{"formula": "GaSi2Se", "sg": "No. 164", "xc": "GGA-PBE", "mass density [g/cc]": 3.46, "ΔE vs. competing phases [meV/atom]": 3, "cohesion energy [eV atom⁻¹]": 3.88}
{"formula": "Ruddlesden-Popper Sr2CoO4", "xc": "r2SCAN+U", "mass density [g/cc]": 5.38, "ΔE vs. competing phases [meV/atom]": 11, "DOS at the Fermi level [per eV per atom]": 0.09}
{"formula": "KTl2GaF6", "sg": "R-3", "xc": "GGA-PBEsol", "mass density [g/cc]": 6.17}
{"formula": "CsVCl3", "sg": "No. 221", "xc": "r2SCAN+rVV10", "mass density [g/cc]": 3.80, "ΔE vs. competing phases [meV/atom]": 63, "cohesion energy [eV atom⁻¹]": 3.96}
{"formula": "ZnCrF5", "sg": "C2/c", "xc": "r2SCAN+U", "mass density [g/cc]": 4.15, "ΔE vs. competing phases [meV/atom]": 48}
{"formula": "Rb5Fe2O3Br5", "sg": "No. 166", "xc": "r2SCAN+rVV10", "mass density [g/cc]": 3.61, "ΔE vs. competing phases [meV/atom]": 131, "cohesion energy [eV atom⁻¹]": 3.77}
{"formula": "GdPt2Si2", "sg": "No. 129", "xc": "r²SCAN", "mass density [g/cc]": 11.57, "ΔE vs. competing phases [meV/atom]": -74, "cohesion energy [eV atom⁻¹]": 6.10, "DOS at the Fermi level [per eV per atom]": 0.44}
{"formula": "InVO4", "sg": "Cmcm", "experimental value": "InVO4 (phase not stated): density = 4.61 g/cm³ (crystalline phase)", "xc": "GGA-PBEsol", "mass density [g/cc]": 4.68}